DFT results

We ran vdW-DF2 on 1,3-dimethylimidazol-2-ylidene adsorbed on bare Mo(110) (coverage 0.89 per nm², intact) and found that its shortest bond from adsorbate C to surface Mo is 2.18 Å.